DFT results

When α-beryllium oxide is calculated with r2SCAN, the dh is 0.1 pC/N, the lowest principal piezoelectric d coefficient (E ∥ polar axis) is -0.4 pC/N, the highest piezoelectric charge constant in shear is 0.8 pC/N, the max. thickness-shear k² is 0.2 % and the clamped-film sensing figure of merit is 3.1 GV/m.